First-principles data

Formula; Space group; Theory; Static relative permittivity
ordered Ba₁.₅Sr₀.₅ScTaO₆; Pn3̄m, No. 224; r²SCAN; 47.8